Simulation summary

r2SCAN predicts that ScInLa2Se6 in Pm, No. 6 (remark: doubtful: the cell and its end members may not have kept one structure) has a ScLaSe3–InLaSe3 mixing energy (P21/m endmembers as reference) of 23.9 meV per atom.